First-principles data

We ran GGA-PBEsol on Nb2IrCo [R-3m] and found that its theoretical density is 11.99 g/cm³, its lattice parameter a is 4.395 Å, its c-axis length is 21.70 Å and its average distance from the Nb site to its 8 nearest neighbors is 2.698 Å.

When RhPbS [P21/c, #14] is calculated with r²SCAN, the theoretical density is 9.493 g/cm³, the mean nearest-neighbour (NN) spacing is 2.471 Å, the lattice parameter a is 6.403 Å, the cell parameter along the b axis is 6.307 Å, the c-axis length is 6.430 Å and the angle between the a and c axes of the conventional cell is 112.8 °.

We ran HSE on Sr4ZnCdSn4O2S12 [P-4] and found that its theoretical density is 3.823 g/cm³, its mean nearest-neighbour (NN) spacing is 2.354 Å, its lattice parameter a is 9.810 Å, its c-axis length is 6.407 Å and its mean distance between the Sn site and its first-shell neighbors is 2.023 Å.

We ran r²SCAN on MgAg2TeSe4 [P2/m, #10] and found that its theoretical density is 6.335 g/cm³ and its mean nearest-neighbour (NN) spacing is 2.779 Å.

When SrP6 [Fddd, #70] is calculated with r²SCAN, the theoretical density is 3.074 g/cm³, the mean nearest-neighbour (NN) spacing is 2.327 Å, the lattice parameter a is 5.068 Å, the cell parameter along the b axis is 11.81 Å, the c-axis length is 19.75 Å and the mean distance between the P site and its first-shell neighbors is 2.206 Å.

When LaYMnRh2 [Pmmn, #59] is calculated with r²SCAN, the theoretical density is 7.608 g/cm³, the mean nearest-neighbour (NN) spacing is 2.761 Å, the lattice parameter a is 4.175 Å, the cell parameter along the b axis is 5.952 Å and the c-axis length is 8.583 Å.

When zinc-blende CdSe is calculated with GGA-PBEsol, the theoretical density is 5.626 g/cm³, the mean nearest-neighbour (NN) spacing is 2.637 Å, the lattice parameter a is 6.091 Å and the average distance from the Cd site to its 4 nearest neighbors is 2.637 Å. Experimentally, CdSe (F-43m) has a density of 5.66 g/cm³ (zinc blende) and a = 6.082 Å (zincblende, 300 K).

When MgNiPt3S5O3 [Cm, #8] is calculated with r²SCAN, the theoretical density is 6.657 g/cm³, the mean nearest-neighbour (NN) spacing is 2.152 Å, the lattice parameter a is 11.31 Å, the cell parameter along the b axis is 6.667 Å, the c-axis length is 7.369 Å and the angle between the a and c axes of the conventional cell is 128.1 °.